Calculated properties

crystal & symmetry & case & theory & remark & result \\
\hline
CdRb₂F₂Br₂ & I4/mmm & - & HSE06 & - & theoretical minimum direct energy gap 4.674 eV; Hill shear modulus 10.19 GPa; E_Hill 26.00 GPa; elastic stiffness constant C11 45.00 GPa; elastic stiffness constant C12 25.40 GPa; elastic stiffness constant C13 6.39 GPa \\
GaLiHf₂ & Fm3̄m & - & r2SCAN & - & formation energy per atom -0.15 eV per atom \\
AlZnLa & C2/m & - & AM05 & - & electronic DOS in a window of about ±0.2 eV centered on the Fermi energy 0.741 states/eV per atom \\
ordered MgPbSe₀.₅Te₁.₅ & P4̄m2 & - & HLE16 & - & average electronic part of the relative permittivity 5.271; direction-averaged n(0) 2.296; refractive index difference n_e − n_o 0.102 \\
Y2AgGe & Amm2 & - & HSE06 & without LO-TO splitting & highest Γ-point phonon frequency 180 cm^-1 \\
ordered NaSn₀.₅Ge₀.₅Cl₃ & R3 & cell parameters taken from Na₂SnGeBr₆ & r2SCAN & - & lowest zone-center optical phonon frequency (negative if imaginary) 24.29 cm^-1 \\
SnCu₂MgSeTe₃ & Cm & - & PBEsol & - & formation energy per atom -0.31 eV per atom \\
Sn₂P₂Te₅ & P3̄m1 & - & rVV10 & without LO-TO splitting & highest Γ-point phonon frequency 223 cm^-1 \\
LaRuGe2 & R-3m & - & PBEsol & - & elastic stiffness constant C44 62.46 GPa; direction-averaged ρλ 12.39 10⁻¹⁶ Ω m²; ρ_0λ within the basal plane 10.21 10⁻¹⁶ Ω m²; c-axis resistivity–mean free path product 21.61 10⁻¹⁶ Ω m² \\
Cu2GaBSe4 & I-4 & - & LAK & doubtful: it includes the strain energy of another functional's geometry & energy relative to the composition-weighted average of CuGaSe₂ and CuBSe₂ in their I4̄2d forms 8.365 meV/atom \\
Co₂TiGe & Fm3̄m & cell parameters taken from TiCo₂Si & HSE06 & - & electronic DOS in a window of about ±0.2 eV centered on the Fermi energy 0.122 states/eV per atom; spin polarization near the Fermi level 100 %; maximum spin magnetic moment on a single atom 1.364 Bohr magnetons \\
AuSeCl & P-1 & - & r2SCAN+D3(BJ) & - & cell parameter a 5.486 Å; b lattice parameter 5.658 Å; unit-cell parameter c 5.897 Å; ρ_calc 6.545 g/cm³; average nearest-neighbour interatomic distance 2.352 Å; mean nearest-neighbor distance d_NN(Cl) 2.308 Å \\